Simulation summary

With r²SCAN, we obtain for an O atom (bonded to 1 In, 1 Ga and 1 Zn at 1.84 to 2.09 Å) in low-density non-crystalline InGaZnO4 (mass density 5.53 g/cm³) (defect-free, melt-quenched sample 7) (remark: such values missed their lab check; a learned potential made the glass) a C_Q(¹⁷O) of 3.87 MHz and a quadrupolar asymmetry of 0.08.

With HSE06 on r2SCAN geometries, we obtain for an O atom (bonded to 1 In, 1 Ga and 2 Zn; to 1 In, 1 Ga and 1 Zn without the defect; 2.70 Å from the defect) at an O vacancy holding two H (charge 0; as two H on metals; the missing O was bonded to 1 In, 1 Ga and 2 Zn; nearest metals Ga at 1.8 Å, Zn at 1.8 Å, Zn at 2.5 Å, In at 2.9 Å and Zn at 3.5 Å) in amorphous 1:3:6 indium-gallium-zinc oxide (remark: such values missed their lab check; a learned potential made the glass; includes a lasting rearrangement of the glass) a C_Q(¹⁷O) of 3.92 MHz.

Calculations on an O atom (bonded to 3 In and 1 Ga at 2.11 to 2.26 Å) in amorphous 3:1:2 indium-gallium-zinc oxide (defect-free, melt-quenched sample 2) with r2SCAN with semicore states (remark: such values missed their lab check; a learned potential made the glass; the sign means little, as η is near 1) yield a C_Q(¹⁷O) of -2.48 MHz.

With LAK on r2SCAN geometries, we obtain for an O atom (neighbours Zn at 1.98 Å (which has 4 O), Zn at 2.00 Å (4 O), In at 2.09 Å (5 O), Zn at 2.16 Å (5 O); 2.48 Å from the defect) at interstitial H (charge -1; as H on metal; nearest metals Zn at 1.5 Å, Zn at 1.9 Å, Zn at 2.3 Å, In at 2.7 Å and Zn at 3.3 Å) in amorphous 2:1:2 indium-gallium-zinc oxide (remark: such values missed their lab check; a learned potential made the glass; usually not the lowest form at this charge; includes a lasting rearrangement of the glass; the sign means little, as η is near 1) a C_Q(¹⁷O) of 3.24 MHz and a quadrupolar asymmetry of 0.96.

With LAK on r2SCAN geometries, we obtain for an O atom (bonded to 3 In; 2.49 Å from the defect) at interstitial H (charge -1; as H on metal; nearest metals In at 2.0 Å, In at 2.0 Å, In at 2.6 Å, In at 2.8 Å and In at 3.4 Å) in amorphous form of In2O3 (remark: such values missed their lab check; a learned potential made the glass; usually not the lowest form at this charge) a C_Q(¹⁷O) of 6.03 MHz.

With LAK on r2SCAN geometries, we obtain for an O atom (bonded to 4 In; 3.42 Å from the defect) at interstitial H (charge -1; as a hydroxyl; nearest metals In at 2.6 Å, In at 2.7 Å, In at 3.0 Å, Zn at 3.0 Å and In at 3.2 Å) in amorphous 4:2:3 indium-gallium-zinc oxide (remark: such values missed their lab check; a learned potential made the glass; metals trap two of the electrons, and in HSE06 such forms are almost never as stable as charge +1) a C_Q(¹⁷O) of 2.12 MHz.

Calculations on an O atom (bonded to 2 In and 1 Ga; 2.90 Å from the defect) at an O vacancy holding two H (charge +2; as one H on metal and a hydroxyl; the missing O was bonded to 2 In and 1 Ga; nearest metals Ga at 1.9 Å, In at 2.3 Å, In at 2.3 Å, Ga at 3.6 Å and In at 3.7 Å) in amorphous oxide of In and Ga in the atomic ratio 1:1 with r²SCAN (remark: such values missed their lab check; a learned potential made the glass) yield a C_Q(¹⁷O) of 4.87 MHz and a quadrupolar asymmetry of 0.39.

Calculations on an O atom (bonded to 2 Ga and 1 Zn at 1.86 to 1.92 Å) in amorphous oxide of Ga and Zn in the atomic ratio 5:1 (defect-free, melt-quenched sample 2) with r2SCAN with semicore states (remark: such values missed their lab check; a learned potential made the glass) yield a C_Q(¹⁷O) of 4.86 MHz.